Q: What does PBEsol give for Sb_Sn in SnZr2 (P4/nmm) (on 1 of 8 sublattice sites)?
A: The density of states within about 0.4 eV of the Fermi energy is 0.763 states/eV per atom.

Q: What does PBEsol give for Ni_Cu (q = 0) (site 1 of 2) in Cu4Ni3 (I4/mmm) (35-atom supercell)?
A: The density of states within about 0.4 eV of the Fermi energy is 1.022 states/eV per atom, the spin polarization P close to the Fermi level is -25.78 % and the largest on-site spin moment is 0.455 Bohr magnetons.

Q: What does r2SCAN give for B_C in CIn2La6O (Fm-3m) (on 1 of 4 sublattice sites)?
A: The density of states within about 0.4 eV of the Fermi energy is 0.531 states/eV per atom.

Task: estimate the HSE06 result for the CsLi2Sb(100) surface (Pmmn) (film 9.5 angstroms in thickness).
Answer: E_vac − E_VBM 3.6 eV

Q: What does vdW-DF2 give for HgMgSe4Zn2 (I-4) (remark: doubtful: it includes the strain energy of another functional's geometry)?
A: The enthalpy of formation is -0.7 eV per atom.

Q: What does PBEsol give for BMg2Pt6 (Fm-3m)?
A: The density of states within about 0.4 eV of the Fermi energy is 0.486 states/eV per atom.

Task: estimate the PBEsol result for Mn_Ru in Ba3NiO9Ru2 (P-3m1) (on 1 of 4 sublattice sites) (remark: not the ground state).
Answer: ΔE_sub -2.0 eV

Task: estimate the r2SCAN result for Mg_Ag (q = 0) in AgMgSn (F-43m) (24-atom supercell).
Answer: avg. 1NN radial relaxation around the defect (+ outward, − inward) 0.099 Å and maximum change in position of a host atom 0.173 Å

Q: What does HSE06 give for CdO3Zn2 (Cmc21)?
A: The alloy formation enthalpy from the P63mc parent compounds ZnO and CdO is 2.487 meV per atom.

Task: estimate the HSE06 result for W_Mo in MoNi5 (P-62m) (on 1 of 6 sublattice sites).
Answer: density of states within about 0.4 eV of the Fermi energy 0.628 states/eV per atom

Q: What does r2SCAN+rVV10 give for Ta_Ti in beta-AuTi3 (Pm-3n) (on 1 of 24 sublattice sites)?
A: The density of states within about 0.4 eV of the Fermi energy is 0.934 states/eV per atom.

Task: estimate the r2SCAN+rVV10 result for a neutral Sr vacancy (8-fold site) in Sr2NiGe2 (C2/m) (30-atom cell).
Answer: density of states within about 0.4 eV of the Fermi energy 0.606 states/eV per atom

Q: What does r2SCAN give for GaInSe2 (Pmm2) (remark: doubtful: it includes the strain energy of another functional's geometry)?
A: The enthalpy of formation is -0.7 eV per atom.

Q: What does OFR2 give for a neutral O interstitial in WGeSi (I4mm) (36-atom cell)?
A: The density of states within about 0.4 eV of the Fermi energy is 0.211 states/eV per atom.

Task: estimate the PBEsol+U+SOC result for the EuH2(010) surface (Pnma) (film 5.4 angstroms in thickness).
Answer: net magnetization 2.3 μB per atom

Q: What does r2SCAN give for a neutral Hf vacancy in Sc2Hf2N3 (P-1) (28-atom cell)?
A: The avg. 1NN radial relaxation around the defect (+ outward, − inward) is 0.138 Å and the maximum change in position of a host atom is 0.164 Å.

Q: What does rev-vdW-DF2 give for PtS3SeZr (P3m1)?
A: The calculated largest energy gap near the Fermi level is 0.201 eV and the calculated ε(lowest unoccupied) − ε(highest occupied) is 0.201 eV.

Task: estimate the HSE06 result for GeO4Ti (Cm).
Answer: length of lattice vector a 11.82 Å, unit-cell edge length b 3.656 Å and unit-cell parameter c 6.545 Å

Q: What does HSE06 give for Ag2SiTe3 (Cmc21)?
A: The cell volume per atom is 31 Å³/atom.

Task: estimate the HSE06 result for Li substituting for Cu (site 2 of 2) in Cu3AsSe4 (I-42m) (1 in 12).
Answer: density of states within about 0.4 eV of the Fermi energy 0.038 states/eV per atom

Q: What does HSE06 give for Au8Ag3 (C2/m)?
A: The density of states within about 0.4 eV of the Fermi energy is 0.233 states/eV per atom.

Task: estimate the N12 result for Mn_Cu (q = 0) (6-fold site) in Cu2MnO6Te (R3) (40-atom supercell).
Answer: total magnetization of the cell 10 Bohr magnetons and largest on-site spin moment 2.599 Bohr magnetons

Task: estimate the HSEsol result for the CaCuLaNi(010) surface (Amm2) (film 5.9 angstroms in thickness).
Answer: calculated band gap E_g 0.0 eV

Task: estimate the LDA result for F_i (q = 0) in Br6GeRbSb (P312) (27-atom supercell).
Answer: calculated largest energy gap near the Fermi level 1.912 eV and calculated ε(lowest unoccupied) − ε(highest occupied) 0.000 eV